Calculated properties

A Ta substitutional in diamond-cubic germanium (+1 charge state, Ta relaxes to an interstitial-like position next to the vacated site) was studied in r2SCAN meta-GGA, where its Ta self-force constant along the softest principal axis equals 11.2 eV/Å², its on-site force constant of Ta along the intermediate principal axis equals 13.7 eV/Å² and its maximum principal value of the onsite force-constant tensor Φii of the tantalum atom equals 15.6 eV/Å².